Calculated properties

| crystal | space group | case | method | remark | result |
|---|---|---|---|---|---|
| orthorhombic MgHgSe₂ (100) | Pna2₁ | 7.4 Å thick film | PET-MAD-S 1.6+D3(BJ) (machine-learned potential) | - | E_surf 0.42 J/m2 |
| tetragonal Co₂AuTe₄ | I4₁/amd | - | optB86b-vdW | - | average DOS within approximately ±0.4 eV of the Fermi level 0.405 states/eV per atom |
| AuAg4 | - | (001) film, about 10 Å thick ({100} on the underlying cubic axes) | LDA | - | average DOS within approximately ±0.2 eV of the Fermi level 0.241 states/eV per atom |
| wolframite-type InVO₄ (001) | P2/c | 7.4 Å thick film | N12 | doubtful: it includes the strain energy of another functional's geometry | E_surf 0.94 J/m2 |
| monoclinic YInCu₂Sn₂S₆ | C2 | - | HSE06 | - | calculated E_g 1.56 eV |
| monoclinic YAgSnTe₃ (100) | P2₁/m | 8.5 Å thick film | HSE06 | - | calculated E_g 1.04 eV |
| monoclinic ScIn₂Al₂N₅ | Cm | neutral Al vacancy (VAl) (site 2 of 2), cell size N_atoms = 30 | MS2 | doubtful: the moment doesn't fit the electron count, so bands are partly filled on this k-mesh | net spin magnetic moment per cell 2.705 Bohr magnetons; largest single-site spin moment (m_max) 0.443 Bohr magnetons |
| Co2PtNiAl4 | R-3m | neutral Co-on-Ni antisite, 32-atom cell | PBEsol+DMFT | - | max. long-lived d moment (PM state) 0.446 Bohr magnetons; max. d-shell μ_inst 1.375 Bohr magnetons |
| monoclinic Sr₂ZnGeN (010) | P2₁/m | 9.4 Å thick film | HSE06 | - | calculated E_g 0.00 eV |
| orthorhombic Co₃Pt₁₃ | Amm2 | neutral Pt vacancy (VPt) (site 2 of 7), 32-atom cell, Co-rich growth conditions | PBEsol | - | E_form 1.11 eV |
| IrCu3 | P63/mmc | neutral C interstitial, 24-atom cell, Cu-rich | optB88-vdW | doubtful: it includes the strain energy of another functional's geometry | E_form 1.22 eV |
| Mg2CrCo3S8 | R-3m | Sn substituting for Co, 1 in 6 | r2SCAN | not the ground state | substitutional energy 0.29 eV |
| rhombohedral Cs₅CuSb₂ | R-3m | - | LDA | - | average electron effective mass 0.18 mₑ |
| tetragonal TaMo₂MnRu₂ | I4/mmm | - | HSE06 | doubtful: it includes the strain energy of another functional's geometry | ΔE_f 0.26 eV atom⁻¹ |
| tetragonal ScAuAg (110) | P4/mmm | 5.0 Å thick film | HSE06 | - | calculated E_g 0.00 eV |
| hexagonal WRh₃ | P6₃/mmc | substitutional Ta on the W site (TaW), 1 out of 6 | r2SCAN | - | lattice parameter a 5.471 angstrom; cell length c 4.350 angstrom; average nearest-neighbor distance at the 12-coordinate dopant site 2.728 angstrom; change in average atomic volume 0.426 % |
| Fe4Pt3Pd2 | C2/m | (001) surface, 7.7 Å film | r²SCAN+rVV10 | - | E_vac − E_F 4.85 eV |
| rhombohedral Mg₂Zn₅S₇ | R3m | neutral Mg vacancy (VMg) (site 2 of 2), cell size N_atoms = 42 | r2SCAN | doubtful: the moment doesn't fit the electron count, so bands are partly filled on this k-mesh | calculated widest gap in the density of states around E_F 2.596 eV; calculated gap between the highest occupied and lowest unoccupied levels 0.000 eV |
| orthorhombic CsK₂Li₃Se₃O₁₂ | Imm2 | - | SevenNet-0 (machine-learned potential) | - | average volume per atom 19.5 Å^3/atom |
| Y3AuZn2Al2Ga | Amm2 | - | PBEsol | - | ΔE_f -0.63 eV atom⁻¹ |
| cubic CeAgCd₂ | Fm-3m | - | MVS | - | average DOS within approximately ±0.2 eV of the Fermi level 2.248 states/eV per atom; mean Fermi velocity ⟨v_F⟩ 1.025 10⁵ m/s; spin polarisation of the electronic states near the Fermi level 83.94 %; largest single-site spin moment (m_max) 0.870 Bohr magnetons |
| rhombohedral Rb₂KCu₃AsP | R3m | - | HSE06 | - | ΔE_f -0.37 eV atom⁻¹ |
| tetragonal Sc₂IrAl | P4/mmm | - | OFR2 | - | ΔE_f -0.78 eV atom⁻¹ |
| trigonal SrSn₂Ge₂ (11-20) | P-3m1 | 9.6 Å thick film | PBEsol+D3(BJ) | doubtful: it includes the strain energy of another functional's geometry | E_surf 0.84 J/m2 |
| tetragonal Zr₅AgIn₄ (110) | P4/mmm | 8.8 Å thick film | PBEsol | - | E_vac − E_F 3.93 eV |
| monoclinic Hf₂Se₃Te | Pm | neutral Se antisite on the Te site (SeTe), cell size N_atoms = 24 | HSE06+D3(BJ) | - | calculated widest gap in the density of states around E_F 0.738 eV; calculated gap between the highest occupied and lowest unoccupied levels 0.738 eV |
| tetragonal SrCaB₄C₄ | I422 | - | r²SCAN+rVV10 | - | average volume per atom 11.2 Å^3/atom |
| tetragonal Pb₄SnTe₅ (110) | I4/mmm | 9.6 Å thick film | LDA | - | electron affinity 4.06 eV |
| BiFeO3 | R-3c | - | WC | doubtful: it includes the strain energy of another functional's geometry | ΔE_f -1.24 eV atom⁻¹ |
| Sc5SiSeS3 | Cm | - | r2SCAN | - | aggregate shear-wave velocity V_S 4.002 km/s; Debye temperature Θ_D from the average sound velocity 496.2 K |
| tetragonal CaTaNi₄Pd₂ | P-4m2 | - | MACE-MPA-0 (machine-learned potential) | - | average volume per atom 14.5 Å^3/atom |
| Sn2Pt3S2Se8 | P3m1 | neutral Sn-on-Se antisite (site 1 of 8), 45-atom cell | HSE12 | doubtful: the average over energy may be far from the value at the Fermi level itself, and can even change the other way | average DOS within approximately ±0.4 eV of the Fermi level 0.089 states/eV per atom |